DFT results

formula	space group	theory	density of states within about 0.4 eV of the Fermi energy [states/eV per atom]	spin polarisation in the vicinity of the Fermi level [%]	maximum local spin moment [μB]
La3CoGa3Ge2	P31m, no. 157	r²SCAN	0.409	13.89	0.866